formula; symmetry; system; functional; remark; result
phosphorus-substituted Al0.75Sc0.25N in the wurtzite structure at an anion-site concentration of 8.33%; -; fully relaxed, single Al36Sc12P4N44 SQS, single domain; DFT-r2SCAN; not checked against measurements; "piezoelectric stress coefficient e33 2.12 C m⁻²; piezoelectric stress coefficient e31 -0.59 C m⁻²; piezoelectric stress coefficient e15 -0.20 C m⁻²; effective piezoelectric stress coefficient e31,f of a clamped film -1.51 C m⁻²"
methyl-functionalized amorphous SiO2 (model of SiOCH) with 2.8 Si-CH3/nm² and 1.4 OH/nm²; -; "reaction PhPO3H2 → C6H6O3P* + H* (by O-H scission, opening one of the surface's Si-O bonds; PhPO3H2 = phenylphosphonic acid), 1.45 nm² periodic slab model"; rev-vdW-DF2//r2SCAN+rVV10; "not checked against measurements; one patch of a glass that a learned potential made; the slab may have a lower form"; ΔE, separated reactants → adsorbed products -0.53 eV
organosilicate glass (SiCOH) with CH2 as a quarter of its bridges (modelled as Si32C16O48H32); -; reaction Si-O + HF → Si-F + H-O of one molecule with one Si-O bond, at one 1.63 Å bond picked for a low transition state, with the attacked Si bonded to 3 O and 1 C, and the leaving O to 2 Si at an angle of 138° to the bond; r2SCAN+rVV10; "barely checked against measurements; the glass is a bond-switching model; probably about 0.2 eV too low, to judge by coupled cluster on molecules; the highest of 2 saddles"; "E(TS) − E(free molecule) − E(empty glass) 0.38 eV; activation energy relative to the molecule's lowest-energy state next to the bond 0.87 eV"
the gas-phase reaction Zr(N(CH3)2)3Cp → Zr(N(CH3)2)2Cp + N(CH3)2; -; -; RPBE//PBE0-D3(BJ); not checked against measurements; enthalpy change for the reaction at 298 K 277.6 kJ/mol
dissociation of adsorbed MoO2Cl2 into adsorbed MoO2Cl and Cl on O-covered, Si-terminated tetragonal MoSi2(112) (12.1 O nm⁻²); -; periodic surface cell of 1.24 square nanometres; r2SCAN+rVV10//rev-vdW-DF2; "the same calculation in rev-vdW-DF2 missed its lab check on clean surfaces' barriers; the layer has a lower arrangement that the search missed; the saddle has no imaginary mode on a rigid slab; the surface itself rearranges; the layer rearranges into a higher form than its reference, and a lower one may exist; may include a further rebuilding of the surface; DFT didn't follow the whole path; it binds differently on the clean surface"; change in apparent activation energy relative to the clean surface, both measured from the gas phase 3.58 eV
HfO2; Pca21; interstitial O, in its lowest form at each charge; DFT-r2SCAN; not checked against measurements; "minimum principal component of the elastic dipole tensor for q = 0 (positive = expansive) 1.2 eV; middle principal value of the elastic dipole tensor P_ij at q = 0 (positive = expands the crystal) 10.0 eV; largest principal value of the elastic dipole tensor in charge state 0 (positive for lattice expansion) 16.4 eV"
the reactant complex of the gas-phase reaction MoF6 + Si(NH2)(OSiH3)3 → Mo(NHSi(OSiH3)3)F5 + HF; -; "singlet; second reactant: a molecular model of an amino group on oxide; surface modeled: silicon oxynitride"; r2SCAN-D4//ωB97X-D3(BJ); not checked against measurements; enthalpy relative to the separated reactants at 298 K -45.0 kJ/mol
a-In–Ga–Zn–O with cation ratio In:Ga:Zn = 1:1:2; -; "O atom (bonded to 2 In and 2 Zn; 2.74 Å from the defect) at an O vacancy holding one H (charge -1; as H on metal; the missing O was bonded to 1 In, 1 Ga and 2 Zn; nearest metals In at 1.7 Å, In at 2.1 Å, Zn at 2.2 Å, Ga at 2.7 Å and Zn at 3.2 Å)"; LAK on r2SCAN geometries; "such values missed their lab check; a learned potential made the glass; metals trap two of the electrons, and in HSE06 such forms are almost never as stable as charge +1; includes a lasting rearrangement of the glass"; ¹⁷O quadrupolar coupling constant C_Q -2.66 MHz
single Ir adatom at a type-A step edge (square microfacet) of Cu(111); -; -; DFT-PBEsol; "the same calculation in r2SCAN+rVV10 missed its lab check on metal adatoms; the adatom is metastable, as it's lower once it enters or rearranges the surface"; adatom adsorption energy at the lower step edge, referenced to the isolated atom (negative if bound) -6.421 eV
gas-phase dissociative electron attachment e⁻ + ZnMe(OtBu) → Zn(OtBu) + CH3⁻; -; -; r2SCAN-D4//ωB97X-D3(BJ); not checked against measurements; thermochemical reaction threshold ΔE(0 K) 3.13 eV
H-terminated Ge(001)-(2×1) except at the reaction site; -; "reaction SiH2CH3* → SiH* + CH4(g) (elimination from an adsorbed fragment; the group's CH3 leaves with one of its own H atoms) at the two atoms of one dimer (Ge-SiH2CH3 and Ge-H), 2.56 nm² simulation cell"; r2SCAN+rVV10; -; "zero-point correction to the activation barrier, from the start of the path -0.07 eV; zero-point correction to ΔE_rxn, to the separated products -0.02 eV"
gaseous Ni(dmap)2; -; dmap: 1-dimethylamino-2-propoxide; ωB97M-V//PBE0-D3(BJ); a ground state's spin is unsure; ground-state 2S+1 1
scandium trialuminide (Al3Sc); Pm-3m; Sc_Al–Al_i complex, lowest-energy configuration found; PBEsol + dilute-defect thermodynamics with r2SCAN vibrations; not checked against measurements; "log₁₀ of the thermal-equilibrium defect concentration per lattice site at 400 °C at exact stoichiometry -28.0; log10 of the equilibrium defect site fraction (per lattice site) at 400 °C, 0.2 at.% Al excess -34.9; log10 of the equilibrium defect site fraction (per lattice site) at 400 °C, 0.2 at.% Sc excess -21.7"
a layer of atomic O on the Si-terminated TaSi2(10-12) surface; -; 4.9 O atoms/nm²; r2SCAN+rVV10 on rescaled rev-vdW-DF2 geometries; the same calculation in rev-vdW-DF2 missed its lab check on pure metals; mean adsorption energy per O atom (O taken from gaseous H2O minus H2, negative if exothermic) -1.54 eV
aqueous cleavage of the Si-O bond of Si(OH)F2-OH by OH⁻; -; associative pathway, 3 additional explicit waters, etchant concentration 1 mol/L; ωB97M-V/C-PCM//B3LYP-D4; this method missed its lab check; "largest free energy barrier at 25 °C measured from the reactants or any preceding minimum 67.1 kJ/mol; per-bond log10 TST rate (rate in s⁻¹) for 1 M etchant at T = 25 °C 1.0"
single Au adatom on a free-standing pristine 1T-HfSe2 monolayer; -; at the first-order saddle point of the penetration path; r2SCAN+rVV10; the spin state depends on the k-mesh; "Hirshfeld magnetic moment of Au 0.01 Bohr magnetons; total magnetization 1 Bohr magnetons"
monoclinic gallium(III) oxide; -; Na_Ga center, BTE-RTA at 300 K, defect density 1e20 cm⁻³, oct. Ga site, defect charge -2, no ph-e scattering; r2SCAN + T-matrix and Boltzmann transport; "this method missed its lab check on dopants that give free carriers; the defect's scattering is probably a little low"; "50% accumulation frequency of the lattice thermal conductivity 2.1 THz; phonon mean free path (MFP) at which cumulative κ reaches 50% of the total 84 nm"
Pt(CH2CHCH2)2 dissociation into Pt(CH2CHCH2) and CH2CHCH2 on the Si-terminated (011) surface of PtSi (lattice axes b < a < c); -; -; r2SCAN+rVV10//rev-vdW-DF2; this method puts whole depositions too far uphill; reaction energy at infinite separation of the adsorbed species -0.24 eV
GaN(0001) with OH on three of every four top Ga atoms and H2O on the fourth, with adsorbed MoO2Cl2; -; 0.95 intact molecules per nm²; r2SCAN+rVV10; "not checked against measurements; the slab has an unscreened polarization field; the surface is metastable, as it has a lower form; a bond of the surface opens"; electronic adsorption energy ΔE_ads, exothermic negative -1.39 eV
substitutional N on the O site in amorphous In-Zn-O (In:Zn = 2:1); -; site average; DD-PBE0; "a learned potential made the glass; not checked against measurements, and a related check on crystals missed; the sites that gave a value needn't be typical"; ΔE_rxn of O vacancy filling (½N2 reference, charge 0 → -1, E_F = E_C, negative when favored) 1.03 eV
gas-phase reaction IrCl3 + H2 → IrHCl2 + HCl; -; -; r2SCAN-D4//ωB97M-V; "not checked against measurements; oxidative addition wasn't searched"; single-step enthalpy barrier at 298 K from separated reactants 22.6 kJ/mol
single Ni_Si defect 2.7 Å beneath the Si-terminated IrSi(011) surface; -; b < a < c setting; RPBE on rescaled rev-vdW-DF2 geometries; the same calculation in rev-vdW-DF2 missed its lab check on pure metals; "substitutional defect formation energy E_f (μ_Ni from ferromagnetic bulk Ni, μ_Si from bulk Si) 2.72 eV; E_segr from a like site at 4.5 Å depth to this site (negative if exothermic) 0.04 eV"
Al + Pb system (two neutral atoms in free space); -; lowest electronic state obtained, classical binary collision, repulsive part of the potential only, energy in the centre-of-mass frame; scalar-relativistic ωB97M-V; not checked against measurements; "momentum-transfer cross section at 100 eV 4.19 Å²; momentum-transfer cross section at 300 eV 2.57 Å²; momentum-transfer cross section at 1000 eV 1.34 Å²; momentum-transfer cross section at 3000 eV 0.668 Å²"
glassy InGaZnO4; -; "Ga atom (bonded to 4 O; 3.58 Å from the defect) at interstitial H (charge +1; as a hydroxyl; nearest metals Zn at 2.5 Å, Zn at 2.5 Å, In at 2.6 Å, Zn at 2.7 Å and Ga at 3.1 Å)"; DFT-r2SCAN; "such values missed their lab check; a learned potential made the glass; includes a lasting rearrangement of the glass"; "gallium-71 quadrupolar coupling C_Q 16.5 MHz; EFG asymmetry parameter η 0.60"